When La6Au2ON (No. 14) is calculated with r2SCAN+rVV10, the La–N nearest-neighbor distance is 2.57 Å, the La–O nearest-neighbor distance is 2.61 Å and the La–Au nearest-neighbor distance is 3.05 Å.

We ran r2SCAN+U on Ca2CeNbO6 (No. 7) and found that its Nb–O nearest-neighbor distance is 1.97 Å, its Ca–O nearest-neighbor distance is 2.27 Å and its Ce–O nearest-neighbor distance is 2.31 Å.

When YNiAs (No. 194) is calculated with r²SCAN, the Ni–As nearest-neighbor distance is 2.33 Å, the Y–Ni nearest-neighbor distance is 2.96 Å and the Y–As nearest-neighbor distance is 2.99 Å.

When Sc5TiIr6 (No. 71) is calculated with r²SCAN, the Ti–Ir nearest-neighbor distance is 2.70 Å and the Sc–Ir nearest-neighbor distance is 2.74 Å.

When Fe6RhIr3 (P21/m) is calculated with r²SCAN, the Fe–Fe nearest-neighbor distance is 2.53 Å, the Fe–Ir nearest-neighbor distance is 2.54 Å and the Fe–Rh nearest-neighbor distance is 2.56 Å.

When CoGaF5 (No. 15) is calculated with r2SCAN+U, the Ga–F nearest-neighbor distance is 1.85 Å and the Co–F nearest-neighbor distance is 1.96 Å.

When CrAu14Ge (No. 38) is calculated with r²SCAN, the Au–Ge nearest-neighbor distance is 2.85 Å, the Au–Au nearest-neighbor distance is 2.86 Å and the Cr–Au nearest-neighbor distance is 2.86 Å.

When vacancy-ordered double perovskite rubidium hexabromostannate is calculated with r2SCAN+rVV10, the Sn–Br nearest-neighbor distance is 2.61 Å and the Rb–Br nearest-neighbor distance is 3.74 Å.